First-principles data

| crystal | system | method | remark | adsorption energy (negative if bound) [eV] | formation energy (against Al(s), CH4(g), H2O(g) and H2(g)) [eV] |
|---|---|---|---|---|---|
| surface-bound AlH2(acac) on Cu(111) | acac: acetylacetonate | RPBE//rev-vdW-DF2 | the same calculation in rev-vdW-DF2 missed its lab check; some starts fell apart, so it may be short-lived | -0.25 | 4.93 |